DFT results

1. α-cristobalite SiO$_2$(101) at a coverage of 4.9 NH$_2$ nm⁻², loss peak (mostly the scissor of NH2 bonded to Si; the higher in wavenumber of 2 such) in the infrared difference spectrum (after less before, reacting groups only, field normal to the surface, 20 cm-1 line width) of the step N-H* + Hf(NEtMe)4 → N-Hf(NEtMe)3* + HNEtMe, 1.6 nm² supercell: r²SCAN+rVV10 (remark: not checked against measurements; one of several forms of this termination; the product may have lower forms) decrease in IR intensity per cell (single-line equivalent, matched by peak height) 18 km/mol
2. CaCu$_5$ [P6/mmm], r2SCAN-relaxed structure: HSE06 + Boltzmann transport with a constant relaxation time (remark: the same calculation in r2SCAN missed its lab check on Hall coefficients for a constant mean free path) 295 K ordinary Hall coeff. (low field, B along a, − for electrons, + for holes) -0.585 ×10⁻¹⁰ m³/C, ordinary weak-field Hall coefficient at 295 K with the field along the c axis (negative for electron-like carriers) -2.51 ×10⁻¹⁰ m³/C, ordinary ⟨R$_H$⟩ (295 K, B → 0, orientation average) -1.23 ×10⁻¹⁰ m³/C
3. aqueous half-reaction [Ni(OH)(H2O)5]²⁺ + H⁺ + e⁻ ⇌ [Ni(H2O)6]²⁺: ωB97M-V/SMD//B3LYP-D4 with 12 explicit outer waters (remark: the method's mean absolute error on like measurements is 0.19 V; a ligand is largely a radical, so the oxidation state is only formal) standard electrode potential relative to the standard hydrogen electrode (SHE) 2.68 V
4. Mn5Si3-type Y$_5$Si$_3$, r2SCAN-relaxed structure: r²SCAN + Boltzmann transport with a constant mean free path (remark: not checked against measurements) transverse orbital magnetoresistance ratio averaged over three axes for field times mean free path of 100 T nm 2.0 %, transverse orbital magnetoresistance ratio averaged over three axes for field times mean free path of 1000 T nm 36 %, ordinary (orbital) longitudinal magnetoresistance averaged over three axes at a field–mean-free-path product of 100 T nm 0.73 %, ordinary (orbital) longitudinal magnetoresistance averaged over three axes at a field–mean-free-path product of 1000 T nm 10 %
5. amorphous HfO$_2$ on an amorphous SiO$_2$ substrate, Hf atom (bonded to 6 O at 1.92 to 2.28 Å; 2.9 Å from the defect's centre; 0.4 Å into the amorphous HfO2 from the interface) at interstitial H (charge +1; 2.1 Å into the amorphous SiO2 from the interface) in a stack: HSE06 ΔSCF (remark: atoms' shifts narrowly missed their lab check; one small model of the interface; the frozen core made Hf's shifts 21% too large in test molecules) hafnium 4f binding energy minus its average over the interior of the amorphous HfO$_2$ lacking the defect 0.51 eV
6. model 2 of the a-SiO$_2$/a-InGaZnO$_4$ interface with a nearby O vacancy and added N, a-InGaZnO$_4$ side of interface 1, d = 6.6 Å: r2SCAN (remark: one site in one model; a nearby site is lower; a lower state of another sort isn't counted; includes a wider rearrangement of the stack; not checked against measurements) E$_{bind}$ of N (isolated-atom reference, positive = stable against loss of the atom), same charge +1 with and without the atom 4.55 eV
7. surface decomposition of CHOH* to COH* + H* on the Al termination of Al$_3$Ti(110): optB88-vdW//rev-vdW-DF2 (remark: not checked against measurements) reaction energy relative to isolated adsorbed species, without coadsorbate interactions 0.18 eV
8. wurtzite Al$_{0.67}$Sc$_{0.33}$N(0001) film sandwiched between Ti-terminated TiN(111) electrodes under short-circuit conditions, 8 cation planes thick, ordered alloy with zigzag chains of the rarer cation, rock-salt TiN strained to fit the film, abrupt single-domain model, with 1 N added for each outermost cation at its top interface, polarized away from the top interface: TASK on r²SCAN+rVV10 geometries (remark: the same calculation in HSE06 missed its lab check; the electrode is strained by up to 5.6%; an electrode reconstructed) E$_C$ − E$_F$ at the interface that the polarisation points away from 2.53 eV, E$_C$ − E$_F$ at the interface that the polarisation points towards 2.02 eV, Schottky barrier for holes Φ$_{Bp}$ (P away from the contact) 1.35 eV, Schottky barrier for holes Φ$_{Bp}$ (P toward the contact) 1.86 eV
9. WC-type TaN, N-vacancy-assisted migration of N-site O, path: the lowest for long-range travel within one plane: PBEsol (remark: not checked against measurements) E$_m$ 3.59 eV
10. amorphous In-Ga-Zn-O (In:Ga:Zn = 2:1:1), O atom (bonded to 2 In, 1 Ga and 1 Zn; 3.83 Å from the defect) at interstitial H (charge -1; as a hydroxyl; nearest metals In at 2.6 Å, In at 2.6 Å, Ga at 2.6 Å, In at 3.0 Å and In at 3.1 Å): r2SCAN (remark: not checked against measurements; a learned potential made the glass; it may ionize in a larger cell; metals trap two of the electrons, and in HSE06 such forms are almost never as stable as charge +1; includes a lasting rearrangement of the glass; without the cell's charged background, about 0.2 eV higher per unit of positive charge; with the core hole its sign may differ) O 1s XPS binding energy shift (initial-state approximation) referenced to the mean of all O sites in the defect-free film 0.08 eV, initial-state contribution to the O 1s binding energy shift, referenced to the same atom with no defect present -0.45 eV
11. a-InGaZnO$_4$ (6.9 OH/nm²), surface O atom (bonded to 2 Ga and Zn, and to In of the adsorbate; 0.5 Å below the adsorbate-free surface's top heavy atom) beside the adsorbed product of the step O-H* + In(acac)3 → O-In(acac)2* + Hacac, surface coverage 0.86 nm⁻²: HSE06 ΔSCF on r²SCAN+rVV10 geometries (remark: its lab check passed, but had no case like this; one small patch, and a learned potential made the glass; the surface is metastable, as it has a lower form; the product may have lower forms) O 1s XPS binding energy referred to the vacuum level of the surface before adsorption and calibrated to a single measured peak 535.43 eV, O 1s binding energy shift relative to the substrate peak 0.89 eV
12. HF/AlN(10-10) (3.2 molecules nm⁻² adsorbed on the clean surface), reaction HF(g) → HF(surface, split or whole), surface unit cell of 0.93 nm²: RPA@PBEsol//r²SCAN+rVV10 (remark: not checked against measurements) ΔE$_r$ averaged over coverage from 0 to this value -3.57 eV
13. amorphous In-Ga-Zn-O (In:Ga:Zn = 1:1:4), In atom (neighbours O at 2.05, 2.10, 2.15, 2.18 and 2.26 Å; nearest metal Zn at 3.06 Å; 5.45 Å from the defect) at an O vacancy (charge +1; the missing O was bonded to 3 Zn; nearest metals Zn at 1.9 Å, Zn at 1.9 Å, Zn at 2.5 Å, Zn at 3.0 Å and Zn at 3.0 Å): LAK on r²SCAN geometries (remark: a learned potential made the glass; it may ionize in a larger cell; this form is never the stable one in HSE06) spin-up minus spin-down s-electron count in the atomic PAW sphere 0.004 electrons, p-projected spin density integrated over the atomic PAW sphere 0.002 electrons, d component of the site-projected spin magnetisation (PAW sphere) 0.000 electrons
14. amorphous InGaO_x (In/Ga = 1/1), In atom (neighbours O at 2.10, 2.12, 2.23, 2.23, 2.24, 2.40 and 2.60 Å; nearest metal Ga at 3.00 Å; 4.77 Å from the defect) at an O vacancy (charge +1; the missing O was bonded to 3 In and 1 Ga; nearest metals Ga at 2.1 Å, In at 2.1 Å, In at 2.3 Å, In at 2.5 Å and Ga at 3.3 Å): LAK on r²SCAN geometries (remark: a learned potential made the glass; this form is never the stable one in HSE06) spin-up minus spin-down s-electron count in the atomic PAW sphere 0.004 electrons, p-projected spin density integrated over the atomic PAW sphere 0.002 electrons, d component of the site-projected spin magnetisation (PAW sphere) 0.000 electrons
15. amorphous InZnO_x (In/Zn = 5/1), In atom (bonded to 6 O at 2.12 to 2.28 Å), pristine structure from quench run 2: r2SCAN (remark: such values missed their lab check, which had only other elements; a learned potential made the glass) quadrupole coupling constant C_Q of ¹¹⁵In 193 MHz, EFG asymmetry parameter η 0.81
16. polar orthorhombic (Pca21) Hf0.5Zr0.5O2 with Y on 3.12% of the cation sites, Ga on 3.12% of the cation sites and compensating vacancies on 1.56% of the O sites, stress-free, one quasi-random Hf15Zr15YGaO63 cell, single domain, axis 1 the long one and 3 along the polarization as counted from fluorite: PBEsol (remark: not checked against measurements) piezoelectric charge constant d33 -1.8 pm/V, piezoelectric charge constant d31 -1.9 pm/V, piezoelectric charge constant d32 -2.3 pm/V, piezoelectric charge constant d15 -2.1 pm/V, piezoelectric charge constant d24 10.4 pm/V, effective piezoelectric coefficient d33,f of a clamped film along c -3.15 pm/V